ordered Sn₀.₅Ge₂.₅Pb₂ in I4̄; LAK; average DOS within approximately ±0.2 eV of the Fermi level 0.117 states/eV per atom
BaSb₂ (barium antimonide) in C2/m; PBEsol (remark: doubtful); average DOS within approximately ±0.2 eV of the Fermi level 0.268 states/eV per atom
BiCrO₃ (bismuth chromium oxide) in P4mm, at 6 GPa; PBEsol (remark: doubtful); average DOS within approximately ±0.2 eV of the Fermi level 0.082 states/eV per atom; spin polarisation near the Fermi level 80.38 %
BiTe (bismuth telluride) in Fm3̄m, +0.5% biaxial strain in the (110) plane; PBE; average DOS within approximately ±0.2 eV of the Fermi level 0.835 states/eV per atom; strain energy per atom 0.090 meV per atom; average in-plane normal stress (+ tensile, − compressive) 0.159 GPa
Sr₂CuWS₆ (strontium copper tungsten sulfide) in Fm3̄m; PBE; average DOS within approximately ±0.2 eV of the Fermi level 0.486 states/eV per atom
ε-Cu₃Sn in Pmmn; PBEsol; average DOS within approximately ±0.2 eV of the Fermi level 0.266 states/eV per atom
Pb₃SiGe₄ in P3m1, +1.5% uniaxial strain along [1-100], other dimensions held; PBEsol; average DOS within approximately ±0.2 eV of the Fermi level 0.157 states/eV per atom; strain energy per atom 1.555 meV per atom; uniaxial tensile stress (negative in compression) 1.156 GPa
Ni₂Al intermetallic in P3̄m1; r²SCAN+rVV10; average DOS within approximately ±0.2 eV of the Fermi level 0.558 states/eV per atom
TiCrC₂ (titanium chromium carbide) in R3̄m, +1.5% biaxial strain in the (0001) plane; PBE; average DOS within approximately ±0.2 eV of the Fermi level 0.548 states/eV per atom; Fermi velocity averaged over the Fermi surface 2.681 10⁵ m/s
Hf₂Ti₂C₃N in R3̄m, +1.5% uniaxial strain along [0001]; PBE; average DOS within approximately ±0.2 eV of the Fermi level 0.151 states/eV per atom; strain energy per atom 3.414 meV per atom; uniaxial tensile stress (negative in compression) 6.593 GPa
ZrWGa₆ intermetallic in C2/m, -1% biaxial strain in the (010) plane; PBE; average DOS within approximately ±0.2 eV of the Fermi level 0.378 states/eV per atom; strain energy per atom 2.309 meV per atom; average in-plane normal stress (+ tensile, − compressive) -2.145 GPa
ordered W₀.₅Mo₀.₅N in P6̄m2, -1% biaxial strain in the (0001) plane; PBE; average DOS within approximately ±0.2 eV of the Fermi level 0.564 states/eV per atom; Fermi velocity averaged over the Fermi surface 6.165 10⁵ m/s; strain energy per atom 4.172 meV per atom; average in-plane normal stress (+ tensile, − compressive) -6.471 GPa